DFT results

At the DFT (r2SCAN) level, the Cl–Ga complex (Cl_O–Ga_Al) in alpha-Al2O3 (in its lowest form at each charge) (remark: the supercell may bias an open shell's anisotropy; not checked against measurements) shows a linear strain dependence of the formation energy under in-plane biaxial tension on (001), defect charge +2, Fermi level pinned at the valence band edge of -247 meV/%, a dE_f/dε for uniaxial stress ∥ [100] (ε > 0 in tension, q = +2, EF = E_VBM, min. over orientations) of -113 meV/% and a maximum strain derivative of the defect formation energy over orientations, uniaxial tension along [100], charge state +2, Fermi level at the VBM of -66 meV/%.
At the DFT (r2SCAN) level, the C–Y complex (C_O–Y_Hf) in HfO2 [Pca2_1, #29] (in its lowest form at each charge) (remark: the supercell may bias an open shell's anisotropy; not checked against measurements) shows a slope of the defect formation energy versus biaxial strain in the (001) plane (tensile positive) for charge state 0 of -388 meV/% and a strain derivative of the defect formation energy under uniaxial tension along [100], charge state 0 of -134 meV/%.
At the DFT (r2SCAN) level, the N–vacancy complex (N_O–V_O) in sinoite (N2OSi2) (in its lowest form at each charge) (remark: the supercell may bias an open shell's anisotropy; not checked against measurements) shows a slope of the defect formation energy versus biaxial strain in the (001) plane (tensile positive) for charge state 0 of 143 meV/% and a strain derivative of the defect formation energy under uniaxial tension along [100], charge state 0 of 126 meV/%.
At the DD-r²SCAN level, Al on Mg's site next to B on Mg's site in MgO [Fm-3m] (in its lowest form at each charge) (remark: the supercell may bias an open shell's anisotropy; not checked against measurements) shows a lowest (most negative or least positive) strain derivative of the formation energy among defect orientations, (001) biaxial tension, charge state +1, Fermi level at the valence band maximum of 32 meV/%, a largest (most positive) strain derivative of the formation energy among defect orientations, (001) biaxial tension, charge state +1, Fermi level at the valence band maximum of 52 meV/%, a dE_f/dε for uniaxial stress ∥ [110] (ε > 0 in tension, q = +1, EF = E_VBM, min. over orientations) of -30 meV/% and a maximum strain derivative of the defect formation energy over orientations, uniaxial tension along [110], charge state +1, Fermi level at the VBM of 79 meV/%.
According to DD-r²SCAN, Al on Zr's site next to Ta on Zr's site in monoclinic ZrO2 [P21/c] (in its lowest form at each charge) (remark: the supercell may bias an open shell's anisotropy; not checked against measurements) has a linear strain dependence of the formation energy under in-plane biaxial tension on (001), defect charge -1, Fermi level pinned at the valence band edge of 241 meV/% and a linear coefficient of E_f(ε) for uniaxial stress in the [100] direction, ε > 0 in tension, charge state -1, εF at the VBM of -8 meV/%.
According to hybrid DFT (HSE06), a Mo dopant on a Sn site (Mo_Sn) in rutile O2Sn (in its lowest form at each charge) (remark: the supercell may bias an open shell's anisotropy; not checked against measurements) has a linear strain dependence of the formation energy under in-plane biaxial tension on (001), defect charge +1, Fermi level pinned at the valence band edge of 93 meV/% and a linear coefficient of E_f(ε) for uniaxial stress in the [100] direction, ε > 0 in tension, charge state +1, εF at the VBM of 19 meV/%.
At the DFT (r2SCAN) level, the P–Sn complex (P_Si–Sn_Si) in alpha-quartz O2Si [P3_221, #154] (in its lowest form at each charge) (remark: the supercell may bias an open shell's anisotropy; not checked against measurements) shows a slope of the defect formation energy versus biaxial strain in the (001) plane (tensile positive) for charge state 0 of -39 meV/%, a minimum ∂E_form/∂ε over orientations, uniaxial tension along [100] with lateral relaxation, charge state 0 of -45 meV/% and a rate of change of the formation energy with uniaxial-stress tensile strain along [100], q = 0, highest value over orientations of 19 meV/%.
According to DD-r²SCAN, the N–Ti complex (N_O–Ti_Hf) in zircon-type HfO4Si (in its lowest form at each charge) (remark: the supercell may bias an open shell's anisotropy; not checked against measurements) has a slope of the defect formation energy versus biaxial strain in the (001) plane (tensile positive) for charge state 0 of 132 meV/%, a minimum ∂E_form/∂ε over orientations, uniaxial tension along [100] with lateral relaxation, charge state 0 of 45 meV/% and a rate of change of the formation energy with uniaxial-stress tensile strain along [100], q = 0, highest value over orientations of 81 meV/%.